Computed values

P213 RuSi(110) on F-43m BeTe(110) was studied in r2SCAN+rVV10, where its work of separation (WoS) equals 1.28 J/m², its shortest distance across the interface equals 2.22 Å and its interface dipole barrier equals 0.406 eV.
a BaPd(010) [Cmcm]/CuAl<sub>2</sub>(110) [I4/mcm] junction was studied in r2SCAN+rVV10, where its work of separation (WoS) equals 1.52 J/m², its shortest distance across the interface equals 2.58 Å and its ΔΦ (BaPd relative to CuAl<sub>2</sub>) equals -2.38 eV.
Within HSE06 with spin–orbit coupling, the In<sub>0.0625</sub>Al<sub>0.5625</sub>Ga<sub>0.375</sub>As<sub>0.9375</sub>P<sub>0.0625</sub>–InP heterointerface on In<sub>0.5</sub>Ga<sub>0.5</sub>As(001) is found to have an electron barrier from In<sub>0.0625</sub>Al<sub>0.5625</sub>Ga<sub>0.375</sub>As<sub>0.9375</sub>P<sub>0.0625</sub> into InP of -0.452 eV, a hole barrier from In<sub>0.0625</sub>Al<sub>0.5625</sub>Ga<sub>0.375</sub>As<sub>0.9375</sub>P<sub>0.0625</sub> into InP of 0.283 eV, a calculated band gap E<sub>g</sub> of In<sub>0.0625</sub>Al<sub>0.5625</sub>Ga<sub>0.375</sub>As<sub>0.9375</sub>P<sub>0.0625</sub> of 1.56 eV and a calculated band gap E<sub>g</sub> of InP of 1.39 eV.
Y<sub>5</sub>C<sub>2</sub>Te<sub>3</sub> (No. 187) was studied in r2SCAN+rVV10, where its calculated band gap equals 0.0 eV.
a TiGe<sub>2</sub>(111) [Fddd]/CaO(100) [Fm-3m] junction was studied in r2SCAN+rVV10 (remark: this method failed a lab check: work of separation), where its work of separation (WoS) equals 0.606 J/m².
a PtSb(10-10) [P6<sub>3</sub>/mmc] contact on Li<sub>2</sub>Se(111) [Fm-3m] was studied in r2SCAN+rVV10 with HSE06 band edges (remark: this method failed a lab check: a barrier's change between two metals on one substrate), where its φ<sub>Bn</sub> equals 2.55 eV and its φ<sub>Bp</sub> equals 1.12 eV.
Within HSE06 with spin–orbit coupling, the GaSb<sub>0.875</sub>As<sub>0.125</sub>–AlAs heterointerface on In<sub>0.423</sub>Ga<sub>0.577</sub>As(110) is found to have an electron barrier from GaSb0.875As0.125 into AlAs of 0.0859 eV, a hole barrier from GaSb0.875As0.125 into AlAs of 1.39 eV, a calculated band gap E<sub>g</sub> of GaSb0.875As0.125 of 0.376 eV and a calculated band gap E<sub>g</sub> of AlAs of 1.85 eV.
an YCu<sub>5</sub>(10-10) [P6/mmm]/SnO<sub>2</sub>(100) [P4<sub>2</sub>/mnm] junction was studied in r2SCAN+rVV10 (remark: this method failed a lab check: work of separation), where its work of separation (WoS) equals 3.41 J/m².
the In<sub>0.6875</sub>Al<sub>0.25</sub>Ga<sub>0.0625</sub>As–GaSb<sub>0.9375</sub>As<sub>0.0625</sub> heterointerface on InP(001) was studied in HSE06 with spin–orbit coupling, where its electron barrier from In0.6875Al0.25Ga0.0625As into GaSb0.9375As0.0625 equals 0.670 eV, its hole barrier from In0.6875Al0.25Ga0.0625As into GaSb0.9375As0.0625 equals -0.893 eV, its calculated band gap E<sub>g</sub> of In<sub>0.6875</sub>Al<sub>0.25</sub>Ga<sub>0.0625</sub>As equals 0.911 eV and its calculated band gap E<sub>g</sub> of GaSb0.9375As0.0625 equals 0.688 eV.
Within DFT-r2SCAN, Ta<sub>2</sub>N<sub>3</sub>F (No. 2) is found to have a V/N of 11 Å³/atom.
Within r2SCAN+rVV10 with HSE06 band edges, CuI(110) [F-43m] covered by NaCl(100) [Fm-3m], lattice match 2 is found to have a hole barrier from NaCl into CuI of -2.61 eV and an electron barrier from CuI into NaCl of 1.52 eV.
Within r2SCAN+rVV10, a BaMg<sub>2</sub>As<sub>2</sub>(0001) [P-3m1]/ZnSe(110) [F-43m] junction is found to have a work of separation (WoS) of 0.700 J/m², a shortest distance across the interface of 2.50 Å and an interface dipole barrier of -1.32 eV.
Within r2SCAN+rVV10, a CuBr(110) [F-43m]/CsPbBr<sub>3</sub>(010) [Pnma] junction is found to have a work of separation (WoS) of 0.253 J/m², a shortest distance across the interface of 2.37 Å and an interface dipole barrier of 1.14 eV.
AlIr on amorphous Al2O3 was studied in DFT-r2SCAN (remark: a learned potential made the glass), where its work function of the metal surface exposed by separating the interface equals 4.27 eV and its unrelaxed work of separation equals 2.02 J/m².
a CeO<sub>2</sub>(110) [Fm-3m]/SrTiO<sub>3</sub>(110) [Pm-3m] junction was studied in r2SCAN+rVV10, where its work of separation (WoS) equals 1.27 J/m², its shortest distance across the interface equals 2.27 Å and its interface dipole barrier equals -1.03 eV.
Within r2SCAN+rVV10 with HSE06 band edges, a Pt(100) [Fm-3m] contact on CsPbCl<sub>3</sub>(100) [Pm-3m] (remark: this method failed a lab check: a barrier's change between two metals on one substrate) is found to have a φ<sub>Bp</sub> of 0.115 eV.
a MoO<sub>2</sub>(100) [P4<sub>2</sub>/mnm]/ZrN(100) [Fm-3m] junction was studied in r2SCAN+rVV10, where its work of separation (WoS) equals 2.19 J/m², its shortest distance across the interface equals 2.05 Å and its ΔΦ (MoO<sub>2</sub> relative to ZrN) equals 4.06 eV.
Within r2SCAN+rVV10, Pm-3m Ni3Ge(100) on Pnma HfSi(210) is found to have a work of separation (WoS) of 4.72 J/m², a shortest distance across the interface of 2.26 Å and a ΔΦ (Ni<sub>3</sub>Ge relative to HfSi) of 0.787 eV.
Within r2SCAN+rVV10, a CaF<sub>2</sub>(110) [Fm-3m]/Ca<sub>2</sub>GeO<sub>4</sub>(010) [Pnma] junction is found to have a work of separation (WoS) of 1.11 J/m², a shortest distance across the interface of 2.16 Å and an interface dipole barrier of -0.545 eV.
Within r2SCAN+rVV10 with HSE06 band edges, a Hf(10-10) [P6<sub>3</sub>/mmc] contact on LiOH(001) [P4/nmm] (remark: this method failed a lab check: a barrier's change between two metals on one substrate) is found to have a φ<sub>Bn</sub> of 0.874 eV and a φ<sub>Bp</sub> of 5.31 eV.
The (001) facet of Ir<sub>6</sub>TaEr (No. 123) was studied in DFT-r2SCAN, where its specific surface energy equals 2.6 J/m².
P-3m1 SnS2(0001) on Cmcm Al2TiO5(010) was studied in r2SCAN+rVV10, where its work of separation (WoS) equals 0.314 J/m², its shortest distance across the interface equals 2.94 Å and its interface dipole barrier equals -0.138 eV.
Within r2SCAN+rVV10, a MoSe<sub>2</sub>(0001) [P6<sub>3</sub>/mmc]/WS<sub>2</sub>(0001) [P6<sub>3</sub>/mmc] junction is found to have a work of separation (WoS) of 0.392 J/m², a shortest distance across the interface of 3.61 Å and an interface dipole barrier of 0.00316 eV.
a Cu(111) [Fm-3m]/AlGaN<sub>2</sub>(010) [Pmc2<sub>1</sub>] [wurtzite (10-10)] junction, lattice match 4 was studied in r2SCAN+rVV10 (remark: this method failed a lab check: work of separation), where its work of separation (WoS) equals 1.98 J/m².